Simulation summary

Compound & Space group & Functional & Remark & Formation energy from the elements [eV atom⁻¹] \\
\hline
orthorhombic Br1 Cs4 F3 & No. 47 & DFT (LDA) & doubtful: it includes the strain energy of another functional's geometry & -2.52 \\
trigonal Ag6 Au2 In3 Pd1 & No. 156 & MACE-MPA-0 (machine-learned potential) & - & -0.08 \\
rhombohedral Cd1 Cl6 Si1 & No. 148 & SevenNet-0+D3(BJ) (machine-learned potential) & - & -1.09 \\
trigonal Mo2 Se8 Sn1 V1 & No. 156 & TM & doubtful: it includes the strain energy of another functional's geometry & -0.46 \\